DFT results

Q: What does r2SCAN+rVV10 give for BiPd2SbS2 (space group P2_1) (elements: Pd and Sb)?
A: The lowest Pd–Sb antisite pair formation energy is 2.23 eV.